DFT results

[r2SCAN+rVV10] P63/mmc VP(10-10) on Fm-3m CaO(100) (remark: this method failed a lab check: work of separation): interface separation energy = 0.454 J/m²